DFT results

According to PBE0-D3(BJ)//ωB97X-D3(BJ), gaseous Ge(SiH3)3 (name: tris(silyl)germanium) (remark: not checked against measurements) has a vertical IP of 7.65 eV, an AIE of 7.10 eV, a vertical electron affinity of 1.58 eV, an adiabatic electron affinity E_ea of 2.50 eV and a vertical electron detachment energy of the anion of 3.35 eV. According to r2SCAN, Cu incorporated on the Zr sublattice in m-zirconium dioxide (in its lowest form at each charge) (remark: the supercell may bias an open shell's anisotropy; not checked against measurements) has a lowest principal value of the force dipole tensor at defect charge q = -2, Fermi level at the top of the valence band (positive when it dilates the crystal) of -2.2 eV, an intermediate principal value of the force dipole tensor (elastic dipole, positive for dilation of the crystal) in the -2 charge state, E_F at the valence band top of 2.4 eV and a largest principal value of the elastic dipole tensor in charge state -2 with the Fermi level at the VBM (positive for lattice expansion) of 6.6 eV. According to transition-state theory on optB88-vdW//r2SCAN+rVV10, bis(ethylcyclopentadienyl)ruthenium adsorbed on a full inhibitor layer of acetylacetone (enol) (bound by Hacac + OH* → C5H7O2* + H2O; 3.3 per nm²), less one molecule per cell, on amorphous HfO2 film surface with an areal OH density of 6.7/nm² (1.19 nm² cell) (remark: not checked against measurements; crowded by its periodic images; one patch of a glass that a learned potential made; with estimated vibrations) has an activation energy for molecular desorption from the Arrhenius equation at 250 °C of 0.92 eV, a log10 k_des (k_des in s⁻¹) for desorption of the intact molecule at 150 °C of 7.2, a log10 k_des (k_des in s⁻¹) for desorption of the intact molecule at 250 °C of 9.4 and a log10 k_des (k_des in s⁻¹) for desorption of the intact molecule at 350 °C of 10.8. At the rev-vdW-DF2 on r2SCAN+rVV10 geometries level, the reaction Si-N + HCl → Si-Cl + H-N of one molecule with one Si-N bond in hydrogenated amorphous SiCN with 39 atomic percent hydrogen (simulated as Si36N22C28H54) (at one 1.77 Å bond picked as typical, with the attacked Si bonded to 1 N and 3 C, and the leaving N to 3 Si at angles of 113° and 119° to the bond) (remark: not checked against measurements; the glass is a bond-switching model) shows a relative energy ΔE of the reactant complex (free gas + empty glass = 0) of -0.40 eV. According to r2SCAN+rVV10, RP Ca2ZrO4 (stress-free, space group Pbca, the ideal Ruddlesden-Popper cell's axes a ≤ b) has a unit-cell dimension a of 4.050 Å, a b-axis length of 4.050 Å, a c lattice parameter of 11.768 Å and a unit-cell volume per formula unit (V/Z) of 96.50 Å3. At the r2SCAN level, Mo incorporated on the Ga sublattice in wurtzite gallium nitride (No. 186) (remark: the spin is unsure) shows a number of singly occupied orbitals in the +3 charge state of 0.0, a number of singly occupied orbitals in the +2 charge state of 1, a number of singly occupied orbitals in the +1 charge state of 2, a μ_Mo in the PAW sphere at defect charge state q = +2 of 0.80 μ_B and a μ_Mo in the PAW sphere at defect charge state q = +1 of 1.61 μ_B. According to r2SCAN, B at a vacancy trap on the Al sublattice of nickel monoaluminide (No. 221) (B next to 8 Ni and 6 Al) has a B vibrational energy ħω (lowest of three modes, frozen host lattice) of 28 meV, a B LVM energy (middle of 3 modes, fixed host) of 28 meV and a highest vibrational mode energy ħω of B (host atoms fixed) of 28 meV. At the RPBE level, S at the coincidence interface of Mo(110) with Si-terminated 3C-SiC(111) (one solute atom per 0.84 nm², matched at 6:5 surface cells, rotated by 19.5°, SiC strained by 2.3% and 0.2%) (remark: the same calculation in r2SCAN missed its lab check; an idealized interface, with no sites tried inside the SiC; includes a transfer of charge that parted faces wouldn't have) shows a free-surface minus interface segregation energy per solute atom (Rice-Wang, negative = embrittling), with the solute on the SiC fracture surface of -2.02 eV. At the r2SCAN+rVV10 level, a surface Si atom (bonded to H and 2 Si, and to O of the adsorbate; level with the adsorbate-free surface's top heavy atom) beside reacted AlMe2(OiPr) (inserted into a surface Si-Si bond) on H-covered Si(100)-p(2×1) with all dimers doubly occupied (one H per dimer Si) (coverage 0.85 per nm²) (remark: other products may be lower) shows a bond length d(Si-H) of 1.49 Å, a length of the Si–Si bond of 2.35 Å and a Si–O(ads) bond length of 1.72 Å. At the dielectric-dependent range-separated hybrid r2SCAN level, free-standing 2H-WS2 monolayer containing Nb_W beside V_S (remark: a charge is only barely stable; such values missed their lab check) shows a transition level ε(+1/0) measured from the VBM of 0.07 eV, a transition level ε(+1/0) measured down from the CBM of 2.86 eV and a CTL (+1/0) w.r.t. vacuum of -6.36 eV. At the r2SCAN+rVV10 level, anatase TiO2 with 1 Sc for Ti and 1 V for Ti in 16 formula units (lowest arrangement found, stress-free, space group P1, the ideal anatase cell's axes a ≤ b) (remark: not checked against measurements) shows a unit-cell dimension a of 3.782 Å, a b-axis length of 3.796 Å, a c lattice parameter of 9.522 Å, a unit-cell volume per formula unit (V/Z) of 34.18 Å3 and a largest departure of a unit-cell angle from 90° of 0.4 °. At the HSE06 ΔSCF on r2SCAN+rVV10 geometries level, a C atom (in C5HF6O2, which has no bond to the surface; bonded to 3 F and C; one of 2 alike) of reacted hexafluoroacetylacetone (enol) (split into C5HF6O2 (with no bond to the surface) and H (on N)) on (0001)-oriented β-Si3N4 with surface concentrations of 6.0 × 10¹⁴ NH2/cm² and 6.0 × 10¹⁴ NH/cm² (coverage 0.67 per nm²) (remark: its lab check passed, but had no case like this; other products may be lower) shows a C 1s binding energy (referenced to the vacuum level of the adsorbate-free surface, calibrated to one measured line) of 296.24 eV.